First-principles data

Crystal; Symmetry; System; Method; Remark; Result
Al2O3; -; O recoil, corundum phase, 190 atoms, 0 K, one run, recoil atom 4-fold coordinated by Al, initial kinetic energy 22.6 eV, directed at ≈3° to [-1010] and 48° to the vector toward a coordinating atom, along a line passing 0.1 Å from the O atom 2.5 Å in front; r2SCAN molecular dynamics; -; excess potential energy over the defect-free crystal at t = 313.73 fs 13.62 eV
Si; Fd-3m; recoiling Si atom, bonded to 4 Si, 144-atom cell at 0 K, kicked about 3° off [221], 19° from pointing at a bonded neighbour, on a line that passes 0.8 Å from the Si atom 2.2 Å ahead, one trajectory after a recoil of 15.7 eV; PBEsol on r2SCAN geometries; not checked against measurements; trajectory's peak potential energy above that of the defect-free crystal 11.52 eV
Si3N4; -; N recoil, β-phase Si3N4, 20.6 eV primary knock-on atom from a site off the C3 axes, 3-fold coordinated by Si, 182-atom simulation cell at 0 K, launched in the [-0.17 0.03 0.14 1] direction, 56° from head-on with a bonded neighbour, aimed to miss the Si atom 1.0 Å ahead by 1.4 Å, one run; RPBE on r2SCAN geometries; not checked against measurements; trajectory's peak potential energy above that of the defect-free crystal 15.26 eV
ordered Si0.5Ge0.5; No. 216; Ge recoil, 144-atom simulation box at 0 K, individual trajectory at recoil energy 17.2 eV, 4 bonded Si neighbours, impulse along [-0.08 -1 -0.75] at 33° to the direction towards one of them, Ge atom 3.9 Å forward along the recoil axis and 0.6 Å off it; HSE06 on r2SCAN geometries; not checked against measurements; trajectory's peak potential energy above that of the defect-free crystal 14.73 eV
MgO; No. 225; Mg recoil, PKA coordinated by 6 O, 184-atom supercell, 0 K, recoil about 3° off [110] and 43° from the direction to a bonded neighbor, impact parameter 0.1 Å with the Mg atom 3.0 Å ahead, single trajectory, PKA energy 35.7 eV; r²SCAN; not checked against measurements; trajectory's peak potential energy above that of the defect-free crystal 22.68 eV
Ge; No. 227; Ge recoil, PKA bonded to 4 Ge, 144-atom supercell, T = 0 K, recoil about 3° off [100] and 52° from the direction to a bonded neighbor, impact parameter 1.9 Å with the Ge atom 1.5 Å ahead, single trajectory at a PKA energy of 17.2 eV; r2SCAN molecular dynamics; -; excess potential energy over the defect-free crystal at t = 663.73 fs 9.38 eV
AlN; No. 186; Al recoil, wurtzite structure, bonded to 4 N, 192-atom cell at 0 K, kicked along [-0.7 1 -0.3 0.12], 50° from pointing at a bonded neighbour, on a line that passes 0.8 Å from the Al atom 3.0 Å ahead, one trajectory after a recoil of 39.1 eV; PBEsol on r2SCAN geometries; not checked against measurements; trajectory's peak potential energy above that of the defect-free crystal 27.61 eV
SiC; No. 186; Si recoil, 4H, [1 -0.01 -0.99 -0.23] PKA from one of the symmetry-inequivalent sites, CN = 4 (C), 192-atom box, 0 K, E_PKA = 20.6 eV, 4° off a NN direction, impact parameter b = 0.1 Å for C at 1.9 Å downrange, single run; PBEsol on r2SCAN geometries; not checked against measurements; trajectory's peak potential energy above that of the defect-free crystal 15.87 eV
SiO2; -; recoiling Si atom, α-quartz structure, bonded to 4 O, 180-atom cell at 0 K, kicked about 3° off the line of one of its bonds, towards that neighbour, 3° from pointing at a bonded neighbour, 109° from the c axis, on a line that passes 0.1 Å from the O atom 1.6 Å ahead, one trajectory after a recoil of 29.7 eV; r²SCAN; not checked against measurements; trajectory's peak potential energy above that of the defect-free crystal 21.27 eV
HfO2; -; O recoil, monoclinic baddeleyite structure, axes a < b < c, β = 99°, bonded to 4 Hf, 192-atom cell at 0 K, kicked along [0.17 -1 0.28], 30° from pointing at a bonded neighbour, on a line that passes 1.1 Å from the Hf atom 1.9 Å ahead, one trajectory after a recoil of 35.7 eV; r²SCAN; not checked against measurements; trajectory's peak potential energy above that of the defect-free crystal 24.08 eV